Calculated properties

ordered Si2.25Ge0.75N4 [P1] by DFT (LDA) → ΔH_mix relative to Ge3N4 (P31c) and Si3N4 (P31c) 2.980 meV atom⁻¹